SCAN+rVV10 gives the (100) perovskite ErCrO3 surface (5.5 Å film) an EA of 3.6 eV.
r2SCAN+D3(BJ)-ATM gives the (100) Ag1 Pd2 Ti2 surface (P4/mbm, no. 127) (3.7 Å film) a WF of 4.1 eV.
PBEsol+DMFT gives the (100) Co1 S4 Ti2 surface (C2/m, no. 12) (11.0 Å film) a largest persistent d-electron local moment in the paramagnet of 0.538 μB, a largest instantaneous d-shell magnetic moment of 1.601 μB and a quasiparticle mass renormalization of 1.506.
DFT-r2SCAN gives the (100) surface of V3Ru5 (Pbam) (10.4 Å film) a N(E) within ~0.2 eV of EF of 0.684 states/eV per atom.
DFT-PBEsol gives Hf1 Mg1 O5 Ti1 (Cmc2_1, no. 36) a formation enthalpy of -3.3 eV per atom.
DFT-HSE06 predicts that NiAu (P4/nmm) (remark: doubtful) has a degree of spin polarisation around EF of -5.90 %.
r2SCAN+rVV10 predicts that a neutral missing Se atom (site 2 of 2) in Pt4 S1 Se2 Te5 (P3m1, no. 156) (36-atom cell) has a N(E) within ~0.4 eV of EF of 0.371 states/eV per atom.
DFT-r2SCAN predicts that P substituting for S (site 1 of 3) in WSn3S5Se3 (Cm) (1 in 10) has a cell parameter a of 12.80 angstrom, a lattice parameter b of 7.659 angstrom, a c-axis lattice parameter of 7.369 angstrom, a mean dopant-site bond length (CN = 3) of 2.565 angstrom and a change in average atomic volume of 0.182 %.